Computed values

Formula; Symmetry; Case; Method; Remark; Result
GaIr7; Fm-3m; -; PBEsol+SOC; -; calculated bandgap energy 0.00 eV
BiLi4RbCsSb; Pmm2; at 4 GPa; HSE06 hybrid DFT; without LO-TO splitting; highest-frequency Γ mode without LO–TO splitting 440 1/cm
GaLaSiN; P4/nmm; -; HSE06 hybrid DFT; -; lowest zone-center optical phonon frequency (negative if imaginary) 66.82 1/cm
GaAuSeTe; Cc; -; AM05; doubtful: it includes the strain energy of another functional's geometry; formation energy per atom -0.23 eV/atom
Cu4RbP3; R-3m; -; DFT (PBEsol); -; "elastic modulus C33 123.4 GPa; elastic modulus C44 28.87 GPa; Poisson's ratio from the Hill-averaged bulk and shear moduli 0.317; aggregate compressional wave velocity VP 4.593 km/s; aggregate shear-wave velocity VS 2.379 km/s; elastic Debye temperature θD 306.0 K"
Pt6TaSi4; P-6m2; -; DFT (PBEsol); -; volume per atom 14.9 Å³/atom
InZnPdTi; F-43m; -; AM05; -; formation energy per atom -0.36 eV/atom
Ni2Cu3; C2/m; keeping the Mo3Ni2 lattice; SevenNet-l3i5 (machine-learned potential); without LO-TO splitting; highest-frequency Γ mode without LO–TO splitting 227 1/cm